Simulation summary

Task: estimate the B3LYP-D4/C-PCM result for the first transition state of the Si-N bond-breaking wet-etch reaction of Si(OH)3-NH2 (SiN_x cluster model) with aqueous HF2⁻ (6 further explicit waters, etchant at 1 mol/L, associative path; at this point: Si-F forms).
Answer: Si–N_LG distance (LG: leaving group) 1.854 angstrom, imaginary-mode frequency νi (magnitude) 114 1/cm, Si···F distance for the bond being formed 2.453 angstrom and entering group–reaction centre–leaving group angle 172 degrees